Calculated properties

Formula	Case	Functional	Remark	Result
Ni(iPr-dad)2 adsorbed on Ni/Si-terminated NiSi(010) (axes b < a < c)	iPr-dad: 1,4-diisopropyl-1,4-diazabutadiene	rev-vdW-DF2	-	d_min(N–Si), adsorbate N to surface Si 1.88 Å; d_min(C–Si), adsorbate C to surface Si 2.00 Å; longest C-C bond length in the adsorbate 1.53 Å; longest intra-adsorbate C-N bond length 1.53 Å; d_Ni–C of the adsorbed species 1.92 Å; longest intra-adsorbate Ni-N bond length 2.07 Å
NH2 adsorbed on F-terminated Si(111), with one F on each top Si atom	coverage 0.87 per nm², intact	r2SCAN+rVV10	an idealized termination	d_min(N_ads-Si_surf) 1.79 Å; largest change in N–H bond distance upon adsorption -0.005 Å